At the r²SCAN+rVV10 level, a surface O atom (bonded to Zr, and to Hf of the adsorbate; accepting an H bond from O; 0.4 Å above the adsorbate-free surface's top heavy atom) beside the adsorbed product of the step O-H* + Hf(NEtMe)4 → O-Hf(NEtMe)3* + HNEtMe on (-111)-oriented monoclinic ZrO2 after surface hydroxylation (4.5 × 10¹⁴ OH/cm² in bridging sites) (at a coverage of 0.75/nm²) (remark: the product may have lower forms) shows an oxygen–zirconium bond length of 2.07 Å, a surface–adsorbate O–Hf bond length of 1.90 Å and a H-bond distance as acceptor, measured to the H on the donor O of 2.07 Å.